Calculated properties

formula, system, method, remark, result
"thermal ALD of CoSi on Co/Si-terminated CoSi(100) from CoCp2, then SiH4", "doses: 10 Pa for 2 s then 100 Pa for 10 s, with 5 s purges", a mean-field microkinetic model on optB88-vdW//rev-vdW-DF2 (worse than guessing on published processes), "this model missed its lab check; growth from the precursor alone may be false; the model has no sink for the precursor's carbon, so any that stays limits growth; self-limited growth, off the film's composition, with solid SiC favoured", "net GPC (Co, 400 °C) 0.44 atoms/nm²; net GPC (Si, 400 °C) 0.88 atoms/nm²"
thermal atomic layer deposition of CoSi2 from CoCl2 followed by SiH3N(CH3)2 on the mixed Co/Si-terminated CoSi2(110) surface, "doses: 10 Pa for 2 s then 100 Pa for 10 s, with 5 s purges", a mean-field microkinetic model on RPBE//rev-vdW-DF2 (worse than guessing on published processes), "this model missed its lab check; growth may be false or begin too cold, as the functionals may put it too far downhill; growth from the precursor alone may be false; some by-products' volatility is assumed; saturation is unsure, as dense layers rebuild the surface; self-limited growth, off the film's composition", "net GPC (Co, 300 °C) 1.4 atoms/nm²; net GPC (Si, 300 °C) 0.025 atoms/nm²"